Simulation summary

formula  functional  remark  result
gas-phase reaction [GaMe]2 → 2 GaMe  CCSD(T)//PBE0-D3(BJ)  -  298 K dissociation enthalpy 25.4 kJ mol⁻¹
the gas-phase reaction [InCl2(NEtMe)]2 → 2 InCl2(NEtMe)  ωB97M-V//PBE0-D3(BJ)  not checked against measurements  298 K dissociation enthalpy 251.5 kJ mol⁻¹; Gibbs energy change on reaction at 298 K and 1 bar 185 kJ mol⁻¹; Gibbs energy change on reaction at 500 K and 1 bar 139 kJ mol⁻¹; Gibbs energy change on reaction at 700 K and 1 bar 94 kJ mol⁻¹
gas-phase reaction [WF5]2 → 2 WF5  PBE0-D3(BJ)  not checked against measurements; a ground state's spin is unsure  298 K dissociation enthalpy 126.4 kJ mol⁻¹; reaction entropy at a temperature of 298 K and a pressure of 1 bar 215 J/(mol K)
gas-phase reaction [V(OH)4]2 → 2 V(OH)4  ωB97M-V//PBE0-D3(BJ)  not checked against measurements; a ground state's spin is unsure  298 K dissociation enthalpy 91.3 kJ mol⁻¹; Gibbs energy change on reaction at 298 K and 1 bar 30 kJ mol⁻¹; Gibbs energy change on reaction at 500 K and 1 bar -13 kJ mol⁻¹; Gibbs energy change on reaction at 700 K and 1 bar -57 kJ mol⁻¹